* AuCuO4F2 (C2): r²SCAN+D3(BJ) theoretical Eg (direct) 0.969 eV